Simulation summary

TiW<sub>2</sub>Mn (space group F-43m), molybdenum dopant on a manganese site, 1 of 8 replaced
functional: BEEF-vdW
density of states within about 0.4 eV of the Fermi energy: 0.703 states/eV per atom

Y4AsTe3 (space group Cmmm)
functional: vdW-DF3-opt2
density of states within about 0.4 eV of the Fermi energy: 0.463 states/eV per atom

Sc<sub>2</sub>Al (space group P6<sub>3</sub>/mmc), indium dopant on an aluminum site, 25% In-doped
functional: r²SCAN
density of states within about 0.4 eV of the Fermi energy: 1.042 states/eV per atom

CaMg<sub>3</sub>Zn<sub>8</sub> (space group Cm)
functional: r²SCAN
density of states within about 0.4 eV of the Fermi energy: 0.284 states/eV per atom

Ti<sub>6</sub>ZnGa (space group Pm-3)
functional: PBEsol
density of states within about 0.4 eV of the Fermi energy: 1.124 states/eV per atom

Nb<sub>2</sub>W<sub>2</sub>Se<sub>7</sub>Te (space group P1), arsenic dopant on a selenium site (site 3 of 7), 1 of 14 replaced
functional: rVV10
density of states within about 0.4 eV of the Fermi energy: 0.558 states/eV per atom

Y<sub>3</sub>RhPd<sub>2</sub>InSn<sub>2</sub> (space group Cm), neutral palladium self-interstitial, cell size N<sub>atoms</sub> = 27
functional: LDA
density of states within about 0.4 eV of the Fermi energy: 0.498 states/eV per atom

Ti<sub>3</sub>NTe (space group Cmcm), neutral tellurium on the titanium site (site 1 of 2), cell size N<sub>atoms</sub> = 30
functional: HSE06
density of states within about 0.4 eV of the Fermi energy: 0.471 states/eV per atom

SrFeRhAs2 (space group I-4m2)
functional: r²SCAN
density of states within about 0.4 eV of the Fermi energy: 0.460 states/eV per atom

PdAu<sub>4</sub>In<sub>2</sub> (space group Cmmm), cadmium dopant on an indium site, 1 of 8 replaced
functional: MS-B86bl
density of states within about 0.4 eV of the Fermi energy: 0.357 states/eV per atom

HfRh<sub>3</sub> (space group Pm-3m)
functional: TM
density of states within about 0.4 eV of the Fermi energy: 0.892 states/eV per atom

Y<sub>3</sub>Si<sub>4</sub> (space group Cmcm), neutral yttrium self-interstitial, cell size N<sub>atoms</sub> = 28
functional: PBEsol
density of states within about 0.4 eV of the Fermi energy: 0.424 states/eV per atom